Simulation summary

| Formula | Space group | Case | Method | Result |
|---|---|---|---|---|
| rock-salt InN | Fm-3m | (001) surface, 20.9 Å film | PBE | vacuum work function 4.22 eV |
| ordered Mg0.4Cd0.4Hg0.2Te0.2Se0.8 | C2 | (100)-oriented surface, film thickness 9.7 Å | HSE06@PBE | valence band maximum below the vacuum level 6.34 eV |
| lithium titanium oxide (LiTiO2) | I41/amd | (001)-oriented surface, film thickness 4.2 Å | r2SCAN+rVV10 | average DOS within approximately ±0.2 eV of the Fermi level 0.319 states/eV per atom |
| ZrHf5CN5 | Cm | - | WC | average DOS within approximately ±0.4 eV of the Fermi level 0.266 states/eV per atom |